DFT results

Within r2SCAN+rVV10, Y8PTe4Se3 in R-3m is found to have a number of electrons in occupied 4d states per Y atom of 2.2, a number of electrons in occupied 3p states per P atom of 3.9, a centre of gravity of the occupied P 3p states with respect to the Fermi energy of -3.72 eV, a number of electrons in occupied 5s states per Te atom of 1.6, a centre of gravity of the occupied Te 5s states with respect to the Fermi energy of -12.61 eV and a number of electrons in occupied 5p states per Te atom of 4.6. orthorhombic BiTi6Hf in #38 was studied in r²SCAN, where its number of electrons in occupied 6p states per Bi atom equals 3.8 and its centre of gravity of the occupied Bi 6p states with respect to the Fermi energy equals -3.81 eV. Within r²SCAN, orthorhombic Y4SiCSb in #63 is found to have a number of electrons in occupied 4d states per Y atom of 2.0, a number of electrons in occupied 3p states per Si atom of 3.4, a centre of gravity of the occupied Si 3p states with respect to the Fermi energy of -2.14 eV, a number of electrons in occupied 2p states per C atom of 3.3, a centre of gravity of the occupied C 2p states with respect to the Fermi energy of -2.72 eV and a number of electrons in occupied 5s states per Sb atom of 1.5. Within r2SCAN+U+rVV10, monoclinic FeF4 in #14 is found to have a number of electrons in occupied 3d states per Fe atom of 5.5, a Fe 3d-band center vs. VBM (occupied states) of -5.03 eV, a number of electrons in occupied 2p states per F atom of 5.5 and a F 2p-band center vs. VBM (occupied states) of -2.01 eV. Within r2SCAN+rVV10, SbSeBr in Pnma is found to have a number of electrons in occupied 5s states per Sb atom of 1.9, a Sb 5s-band center vs. VBM (occupied states) of -7.91 eV, a number of electrons in occupied 5p states per Sb atom of 2.4, a number of electrons in occupied 4p states per Se atom of 4.4, a Se 4p-band center vs. VBM (occupied states) of -2.33 eV and a number of electrons in occupied 4p states per Br atom of 5.4. cubic Co21V2B6 in #225 was studied in r²SCAN, where its number of electrons in occupied 3d states per V atom equals 3.9, its centre of gravity of the occupied V 3d states with respect to the Fermi energy equals -2.59 eV, its number of electrons in occupied 3d states per Co atom equals 7.8, its centre of gravity of the occupied Co 3d states with respect to the Fermi energy equals -2.65 eV, its number of electrons in occupied 2p states per B atom equals 2.9 and its centre of gravity of the occupied B 2p states with respect to the Fermi energy equals -4.76 eV. Within r2SCAN+rVV10, cubic CdYb2Se4 in #227 is found to have a number of electrons in occupied 5d states per Yb atom of 1.9, a number of electrons in occupied 4f states per Yb atom of 13.3, a centre of gravity of the occupied Yb 4f states with respect to the Fermi energy of -1.41 eV, a number of electrons in occupied 4d states per Cd atom of 10, a centre of gravity of the occupied Cd 4d states with respect to the Fermi energy of -7.86 eV and a number of electrons in occupied 4p states per Se atom of 4.7. tetragonal Pd7MnCa2P3 in #119 was studied in r²SCAN, where its number of electrons in occupied 3d states per Mn atom equals 5.4, its centre of gravity of the occupied Mn 3d states with respect to the Fermi energy equals -3.12 eV, its number of electrons in occupied 4d states per Pd atom equals 9.3, its centre of gravity of the occupied Pd 4d states with respect to the Fermi energy equals -3.32 eV, its number of electrons in occupied 3p states per P atom equals 3.9 and its centre of gravity of the occupied P 3p states with respect to the Fermi energy equals -4.02 eV.